Computed values

Crystal  System  Functional  Remark  Result
amorphous mixed oxide of indium, gallium and zinc in the atomic proportions 3:2:1  O atom (neighbours Ga at 1.80 Å (which has 4 O), In at 2.10 Å (5 O), In at 2.16 Å (6 O)), defect-free quenched configuration #6, spectral broadening 1 eV, measured ZnO peak used as the energy calibration standard  r2SCAN with a full core hole  not checked against measurements; a learned potential made the glass  O K-edge XANES peak height (absolute cross section, peak 1 of 2) 1.35 Mb; oxygen K-edge photoabsorption cross section at peak 2 of 2 0.79 Mb
amorphous In-Ga oxide (In:Ga = 1:2)  mean spectrum of 8 random O atoms, defect-free, quenched sample 6, 1 eV broadening, energy scale calibrated to ZnO's measured peak  LAK with a full core hole on r2SCAN geometries  not checked against measurements; a learned potential made the glass  O K-edge XANES peak height (absolute cross section, peak 1 of 2) 1.10 Mb; oxygen K-edge photoabsorption cross section at peak 2 of 2 0.74 Mb
amorphous InGaZnO4  O atom (of a hydroxyl; neighbours In at 2.10 Å (which has 6 O), In at 2.14 Å (5 O); H at 0.995 Å; 1.0 Å from the defect) at interstitial H (charge +1; as a hydroxyl; nearest metals Zn at 2.6 Å, In at 2.6 Å, Ga at 2.6 Å, In at 2.7 Å and Zn at 2.8 Å), spectrum broadened by 1 eV, photon energies calibrated using the experimental ZnO peak  r2SCAN with half a core hole  not checked against measurements; a learned potential made the glass; includes a lasting rearrangement of the glass  O K-edge XANES peak height (absolute cross section, peak 1 of 2) 0.55 Mb; oxygen K-edge photoabsorption cross section at peak 2 of 2 1.41 Mb
amorphous In-Ga-Zn oxide (In:Ga:Zn = 2:1:2)  O atom (neighbours Ga at 1.85 Å (which has 4 O), Zn at 2.04 Å (4 O), In at 2.07 Å (5 O); 1.38 Å from the defect) at an O vacancy (charge +2; the missing O was bonded to 2 In and 1 Ga; nearest metals Ga at 2.0 Å, In at 2.4 Å, In at 2.4 Å, Zn at 3.1 Å and Ga at 3.3 Å), 1 eV broadening, energy scale calibrated to ZnO's measured peak  r2SCAN with a full core hole  not checked against measurements; a learned potential made the glass  O K-edge XANES peak height (absolute cross section, peak 1 of 3) 0.91 Mb; oxygen K-edge photoabsorption cross section at peak 2 of 3 0.85 Mb; O K-edge absorption cross section at the 3rd of 3 peaks 0.58 Mb
amorphous mixed oxide of indium, gallium and zinc in the atomic proportions 4:1:1  O atom (neighbours In at 2.13 Å (which has 6 O), In at 2.14 Å (6 O), In at 2.21 Å (6 O)), defect-free quenched configuration #1, spectral broadening 1 eV, measured ZnO peak used as the energy calibration standard  r2SCAN with a full core hole  not checked against measurements; a learned potential made the glass  O K-edge XANES peak height (absolute cross section, peak 1 of 2) 1.04 Mb; oxygen K-edge photoabsorption cross section at peak 2 of 2 0.83 Mb
amorphous In-Zn oxide (In:Zn = 1:3)  O atom (neighbours Zn at 1.88 Å (which has 4 O), Zn at 1.95 Å (4 O), Zn at 1.96 Å (4 O)), defect-free, quenched sample 5, 1 eV broadening, energy scale calibrated to ZnO's measured peak  r2SCAN with a full core hole  not checked against measurements; a learned potential made the glass  O K-edge XANES peak height (absolute cross section, peak 1 of 3) 1.09 Mb; oxygen K-edge photoabsorption cross section at peak 2 of 3 0.49 Mb; O K-edge absorption cross section at the 3rd of 3 peaks 0.48 Mb
amorphous ternary oxide containing gallium and zinc in a mole ratio of 1 to 5  O atom (of a hydroxyl; neighbours Zn at 2.00 Å (which has 4 O), Zn at 2.11 Å (4 O), Zn at 2.14 Å (4 O); H at 0.972 Å; 0.97 Å from the defect) at interstitial H (charge +1; as a hydroxyl; nearest metals Zn at 2.4 Å, Zn at 2.5 Å, Zn at 2.5 Å, Zn at 2.6 Å and Zn at 2.6 Å), spectrum broadened by 1 eV, photon energies calibrated using the experimental ZnO peak  r2SCAN with half a core hole  not checked against measurements; a learned potential made the glass  O K-edge XANES peak height (absolute cross section, peak 1 of 2) 0.91 Mb; oxygen K-edge photoabsorption cross section at peak 2 of 2 1.48 Mb
amorphous mixed oxide of indium, gallium and zinc in the atomic proportions 1:4:1  O atom (neighbours Ga at 1.81 Å (which has 4 O), Ga at 1.85 Å (4 O), Zn at 1.99 Å (5 O)), defect-free quenched configuration #1, spectral broadening 1 eV, measured ZnO peak used as the energy calibration standard  LAK with a full core hole on r2SCAN geometries  not checked against measurements; a learned potential made the glass  O K-edge XANES peak height (absolute cross section, peak 1 of 3) 1.02 Mb; oxygen K-edge photoabsorption cross section at peak 2 of 3 1.10 Mb; O K-edge absorption cross section at the 3rd of 3 peaks 0.51 Mb
amorphous ternary oxide containing indium and zinc in a mole ratio of 2 to 1  O atom (neighbours In at 2.04 Å (which has 5 O), In at 2.12 Å (6 O), In at 2.30 Å (6 O), In at 2.42 Å (6 O)), defect-free quenched configuration #2, spectral broadening 1 eV, measured ZnO peak used as the energy calibration standard  LAK with a full core hole on r2SCAN geometries  not checked against measurements; a learned potential made the glass  O K-edge XANES peak height (absolute cross section, peak 1 of 3) 0.84 Mb; oxygen K-edge photoabsorption cross section at peak 2 of 3 0.62 Mb; O K-edge absorption cross section at the 3rd of 3 peaks 0.81 Mb
amorphous mixed oxide of indium, gallium and zinc in the atomic proportions 2:1:3  O atom (neighbours Ga at 1.89 Å (which has 4 O), Zn at 1.96 Å (4 O), Zn at 2.07 Å (4 O), In at 2.38 Å (3 O); 3.18 Å from the defect) at an O vacancy (charge 0; the missing O was bonded to 2 In and 2 Zn; nearest metals In at 1.6 Å, Zn at 1.8 Å, In at 2.3 Å, Zn at 2.5 Å and Zn at 3.4 Å), spectrum broadened by 1 eV, photon energies calibrated using the experimental ZnO peak  r2SCAN with half a core hole  not checked against measurements; a learned potential made the glass  O K-edge XANES peak height (absolute cross section, peak 1 of 3) 1.42 Mb; oxygen K-edge photoabsorption cross section at peak 2 of 3 0.79 Mb; O K-edge absorption cross section at the 3rd of 3 peaks 0.49 Mb
amorphous ternary oxide containing indium and zinc in a mole ratio of 1 to 2  O atom (neighbours Zn at 1.90 Å (which has 4 O), Zn at 1.98 Å (4 O), Zn at 2.22 Å (4 O), In at 2.32 Å (6 O)), defect-free quenched configuration #7, spectral broadening 1 eV, measured ZnO peak used as the energy calibration standard  r2SCAN with a full core hole  not checked against measurements; a learned potential made the glass  O K-edge XANES peak height (absolute cross section, peak 1 of 3) 1.23 Mb; oxygen K-edge photoabsorption cross section at peak 2 of 3 0.57 Mb; O K-edge absorption cross section at the 3rd of 3 peaks 0.46 Mb
amorphous Ga2O3  O atom (neighbours Ga at 1.84 Å (which has 4 O), Ga at 1.87 Å (4 O), Ga at 1.94 Å (4 O)), defect-free quenched configuration #7, spectral broadening 1 eV, measured ZnO peak used as the energy calibration standard  LAK with a full core hole on r2SCAN geometries  not checked against measurements; a learned potential made the glass  O K-edge XANES peak height (absolute cross section, peak 1 of 2) 1.47 Mb; oxygen K-edge photoabsorption cross section at peak 2 of 2 0.43 Mb